Crystal  Case  Method  Remark  Result
amorphous HfO$_2$ with 6.7×10¹⁴ OH/cm²  inhibitor layer of 1-octanethiol (bound by OctSH + OH* → C8H17S* + H2O), 1.19 nm² supercell  ωB97M-V//r2SCAN+rVV10  r2SCAN+rVV10 missed its lab check on layers' densities and losses; one patch of a glass that a learned potential made; the full layer is unfavourable at 200 °C and 100 Pa  saturation coverage, until sites run out or further molecules gain over 0.7 eV less than the first 4.2 molecules per nm²
clean (0001) surface of ruthenium  reaction HfCl4 → HfCl3* + Cl* at a full inhibitor layer of (dimethylamino)dimethyl(octyl)silane (bound by SiMe2(nOct)(NMe2) → SiC12H28N* + ½ H2; 1.9 per nm²), less one molecule per cell,, 1.57 nm² slab cell, gas phase at 10 Pa  transition-state theory on r2SCAN+rVV10  not checked against measurements; from a constrained structure, not a true saddle; the inhibitors move aside, over an unknown barrier; the rate leaves out the wait in a deeper state, so may be far too fast; the reference layer relaxed to a lower form; the top may be a constrained point on the way into the layer; with estimated vibrations  decadic logarithm of the reverse reaction rate constant, k in s⁻¹, at 250 °C -7.2; log10 of the fraction of impinging molecules that react at 250 °C 0.0
bare W(110)  reaction [C4H9S]* + W(CO)6 → [C4H9S]W(CO)5* + CO at a full inhibitor layer of butanethiol (bound by BuSH → C4H9S* + ½ H2; 6.1 per nm²), 1.48 nm² cell  r2SCAN+rVV10  not checked against measurements; a higher saddle may lie on the way; from a constrained structure, not a true saddle; the true top may be higher  E$_{TS}$ relative to the separated reactants 2.54 eV; transition-state energy relative to the adsorbed state 2.86 eV
clean (100) surface of copper  reaction RuO4 → RuO3* + O*, 1.01 nm² supercell  rev-vdW-DF2//r2SCAN+rVV10  r2SCAN+rVV10 missed its lab check on barriers; a higher saddle may lie on the way; the path was followed in a higher electronic state  transition-state energy relative to the adsorbed state 0.26 eV; E$_{TS}$ relative to the separated reactants -2.37 eV
β-Si$_3$N$_4$(0001) with Cl and NH coverages of 6.0 and 6.0 nm⁻²  bis(ethylcyclopentadienyl)ruthenium adsorbed, 1.50 nm² supercell  transition-state theory on ωB97M-V//r2SCAN+rVV10  not checked against measurements  Arrhenius activation energy of molecular desorption at 250 °C 0.56 eV; common logarithm of k$_{des}$ in s⁻¹ for the molecularly adsorbed species leaving intact at 150 °C 10.5; common logarithm of k$_{des}$ in s⁻¹ for the molecularly adsorbed species leaving intact at 250 °C 11.7; common logarithm of k$_{des}$ in s⁻¹ for the molecularly adsorbed species leaving intact at 350 °C 12.6
bare TiN(100) surface  reaction Mo(CO)6 → Mo(CO)5* + CO* at a full inhibitor layer of bis(dimethylamino)dimethylsilane (bound by SiMe2(NMe2)2 → SiC4H12N* + C2H6N*; 1.1 per nm²), less one molecule per cell,, 1.78 nm² slab cell, gas phase at 10 Pa  transition-state theory on optB88-vdW//r2SCAN+rVV10  not checked against measurements; from a constrained structure, not a true saddle; its electronic state is in doubt; with estimated vibrations  activation energy of the reaction from the adsorbed state, from the local Arrhenius slope at 250 °C 0.26 eV; base-10 logarithm of the unimolecular rate constant from the adsorbed state in s⁻¹ at 250 °C 10.6; decadic logarithm of the reverse reaction rate constant, k in s⁻¹, at 250 °C 6.6; log10 of the site-normalized forward reaction rate in s⁻¹ at 250 °C, treating the reaction as irreversible 4.2
clean (110) surface of molybdenum  reaction Mo(cht)(CO)3 → Mo(cht)(CO)2* + CO* (Mo(cht)(CO)3 = tricarbonyl(cycloheptatriene)molybdenum) at a full inhibitor layer of acetic acid (bound by AcOH → C2H3O* + O* + ½ H2; 3.9 per nm²), less one molecule per cell,, 1.54 nm² supercell  rev-vdW-DF2//r2SCAN+rVV10  not checked against measurements; a higher saddle may lie on the way  E$_{TS}$ relative to the separated reactants -1.19 eV; transition-state energy relative to the adsorbed state 0.30 eV; inhibitor-induced shift in transition-state energy (inhibited minus uninhibited surface, each at its best site) 3.75 eV
model of the native oxide film on cobalt, wurtzite CoO(0001) with bridging OH at a surface density of 5.7 nm⁻²  reaction C2H5O* + H2 → EtOH + H* at a full inhibitor layer of ethanol (bound by EtOH + OH* → C2H5O* + H2O; 5.7 per nm²), 1.40 nm² slab cell, gas phase at 10 Pa  transition-state theory on optB88-vdW//r2SCAN+rVV10  r2SCAN+rVV10 missed its lab check on layers' densities and losses; the reference surface relaxed to a lower form; this method nearly closes the oxide's gap  decadic logarithm of the reverse reaction rate constant, k in s⁻¹, at 250 °C 10.1; E$_a$ for desorption of the gaseous product (Arrhenius, 250 °C) 0.78 eV; log10 k in s⁻¹ for the product desorption step at 250 °C 10.3; log10 of the fraction of impinging molecules that react at 250 °C -7.9
clean amorphous Al$_2$O$_3$  reaction Ru(tmm)(CO)3 → Ru(tmm)(CO)2* + CO (Ru(tmm)(CO)3 = tricarbonyl(trimethylenemethane)ruthenium) at a full inhibitor layer of aniline (bound by aniline → C6H6N* + H*; 2.7 per nm²), 1.11 nm² slab cell, gas phase at 10 Pa  transition-state theory on ωB97M-V//r2SCAN+rVV10  not checked against measurements; an unconfirmed saddle; one patch of a glass that a learned potential made; with estimated vibrations  log10 of the net rate per site in s⁻¹ at 150 °C, ignoring competing reactions -16.6; log10 of the net rate per site in s⁻¹ at 250 °C, ignoring competing reactions -13.4; log10 of the net rate per site in s⁻¹ at 350 °C, ignoring competing reactions -11.1
AlN(0001), with NH2 on three in four of the top Al atoms and NH3 on the rest, carrying the product of Ru(PhEt)(Et-chd) → Ru(PhEt)* + Et-chd  reaction Ru(PhEt)* + H2 → Ru(H2)* + PhEt (with the co-reactant's H-H bond parted), 1.00 nm² cell  HSE06-D3(BJ)//r2SCAN+rVV10  not checked against measurements; the polar slab has an unscreened field; the precursor's own reaction is doubtful  overall energy change of reaction from isolated reactants to isolated products 0.62 eV
amorphous SiO$_2$ with 4.1×10¹⁴ OH/cm²  reaction [C4H12NSi]* + Mo(MeCp)(CO)2(NO) → [C4H12NSi]Mo(MeCp)(CO)(NO)* + CO (Mo(MeCp)(CO)2(NO) = dicarbonyl(methylcyclopentadienyl)(nitrosyl)molybdenum) at a full inhibitor layer of bis(dimethylamino)dimethylsilane (bound by SiMe2(NMe2)2 + H* → SiC4H12N* + C2H7N; 2.1 per nm²), less one molecule per cell,, 1.45 nm² slab cell, gas phase at 10 Pa  transition-state theory on rev-vdW-DF2//r2SCAN+rVV10  not checked against measurements; an unconfirmed saddle; one patch of a glass that a learned potential made; the reference layer relaxed to a lower form; the slab has a lower form; with estimated vibrations  log10 of the net rate per site in s⁻¹ at 150 °C, ignoring competing reactions -21.1; log10 of the net rate per site in s⁻¹ at 250 °C, ignoring competing reactions -17.5; log10 of the net rate per site in s⁻¹ at 350 °C, ignoring competing reactions -15.0
OH-terminated hexagonal La$_2$O$_3$(0001) at a coverage of 10.0 OH nm⁻²  reaction Ru(tmm)(CO)3 → Ru(tmm)(CO)2* + CO (Ru(tmm)(CO)3 = tricarbonyl(trimethylenemethane)ruthenium) at a full inhibitor layer of aniline (bound by aniline + OH* → C6H6N* + H2O; 3.3 per nm²), less one molecule per cell,, 1.20 nm² slab cell, gas phase at 10 Pa  transition-state theory on HSE06-D3(BJ)//r2SCAN+rVV10  not checked against measurements; the slab has a lower form; the surface has many forms, and lower ones may exist; with estimated vibrations  base-10 logarithm of the unimolecular rate constant from the adsorbed state in s⁻¹ at 250 °C -6.5
disordered RuO2 layer on Ru(0001), with 3.8 OH per nm² (a model of ruthenium's native oxide)  reaction O-H* + Ru(tmm)(CO)3 → O-Ru(CO)3(tmm·H)* (Ru(tmm)(CO)3 = tricarbonyl(trimethylenemethane)ruthenium) at a full inhibitor layer of acetylacetone (enol) (bound by Hacac + OH* → C5H7O2* + H2O; 2.5 per nm²), less one molecule per cell,, 1.57 nm² cell  r2SCAN+rVV10  not checked against measurements; one patch of a glass that a learned potential made  ΔE$_r$ for forming the adsorbed products from the non-interacting reactants -0.71 eV
bare Ta(110)  reaction Ru(EtCp)2 → Ru(EtCp)* + EtCp* (Ru(EtCp)2 = bis(ethylcyclopentadienyl)ruthenium), 1.23 nm² cell, gas at 10 Pa  transition-state theory on r2SCAN+rVV10  this method missed its lab check on sticking probabilities; a higher saddle may lie on the way  decadic logarithm of the reverse reaction rate constant, k in s⁻¹, at 250 °C -1.9; log10 of the fraction of impinging molecules that react at 250 °C 0.0
Cu2O(100) with 5.6 bridging OH per nm² (a model of copper's native oxide), carrying the product of O-H* + Mo(NMe2)4 → O-Mo(NMe2)3* + HNMe2  H2 adsorbed, 1.43 nm² cell, gas at 10 Pa  transition-state theory on rev-vdW-DF2//r2SCAN+rVV10  not checked against measurements  common logarithm of the fraction of sites occupied by the intact molecule at equilibrium at 250 °C, disregarding reactions -8.6
O-Ru(dmpd)*-decorated amorphous Ta$_2$O$_5$ (4.7 OH per nm²), made by O-H* + Ru(dmpd)2 → O-Ru(dmpd)* + Hdmpd  reaction Ru(dmpd)* + H2 → RuH(dmpd)* + H* (with that H on an atom that held the fragment), 1.27 nm² slab cell, gas phase at 10 Pa  transition-state theory on r2SCAN+rVV10  not checked against measurements; a lower path may exist; an unconfirmed saddle; one patch of a glass that a learned potential made; the adsorbed and transition states count from slightly different forms of the surface; the precursor's own reaction is doubtful; the slab has a lower form; with estimated vibrations  log10(A / s⁻¹) for the reaction from the adsorbed state at 250 °C 12.5; base-10 logarithm of the unimolecular rate constant from the adsorbed state in s⁻¹ at 250 °C 1.7